Computed values

Crystal	System	Theory	Remark	Average reaction energy per adsorbate (uncoated surface and gas as reference, negative = favourable) [eV]	ΔE_rxn per unit area (vs uncoated surface + gas, negative if exothermic) [eV/nm²]	Substrate work function before coating [eV]
bare Cu(111)	ordered monolayer of the phosphonic acid C12H27O3P (R-PO(OH)2 → RPO3* + H2, R = dodecyl), 4.55 molecules per nm², 1 per cell	rev-vdW-DF2	not checked against measurements	-1.55	-7.0	5.08